DFT results

Crystal  Symmetry  System  Functional  Remark  Result
Ta<sub>10</sub>W  C2/m  (100) slab, 17.5-Å-thick slab  GGA-PBEsol  -  work function Φ 3.71 eV
Cu2MnGeTe4  Fmm2  -  r²SCAN  -  average volume per atom 27.9 Å3/atom
ScRuNiZn  F-43m  (110) slab, 6.4-Å-thick slab  GGA-PBEsol  -  surface formation energy 1.80 J/m^2
Ba4Zn3Ge  Pmm2  Al substituting for Ge, 1 in 4  r²SCAN  -  energy of substitution 0.76 eV
K<sub>2</sub>MnI<sub>5</sub>  I4mm  -  SevenNet-l3i5 (machine-learned potential)  -  formation enthalpy -1.04 eV atom⁻¹
ZrMo<sub>4</sub>  I4/m  (100) slab, 7.2-Å-thick slab  r²SCAN  -  mean NN distance 2.630 Å; film thickness (nucleus to nucleus) 5.728 Å; shortest interatomic distance d<sub>min</sub> 2.529 Å
Mg<sub>2</sub>CuAs<sub>2</sub>O<sub>8</sub>  P-1  neutral interstitial helium (He<sub>i</sub>), 26-atom supercell, referenced to the pure elements  SOGGA  doubtful: it includes the strain energy of another functional's geometry  formation enthalpy 0.72 eV
Pb5CdS6  C2/m  (010) surface, 12.3 Å film  GGA-PBEsol  -  ionization potential (IP) 4.62 eV
Cr<sub>2</sub>Rh<sub>3</sub>Zn  P4/mmm  (110) slab, 4.2-Å-thick slab  PBEsol+DMFT  -  largest persistent d-electron local moment in the paramagnet 3.234 μ_B; largest instantaneous d-shell magnetic moment 3.557 μ_B
Mg<sub>3</sub>RhAl<sub>3</sub>Si<sub>2</sub>  P-62m  (10-10) slab, 11.6-Å-thick slab  r2SCAN+SOC  -  electronic density of states near the Fermi level (within about 0.2 eV) 0.316 states/eV per atom
L12 TiRh<sub>3</sub>  -  substitutional zirconium impurity at the titanium site (Zr<sub>Ti</sub>), with 25% zirconium  r²SCAN  -  electronic density of states near the Fermi level (within about 0.4 eV) 0.849 states/eV per atom
AlGeP  P3m1  (11-20) slab, 9.8-Å-thick slab  SCAN  -  ionization potential (IP) 5.26 eV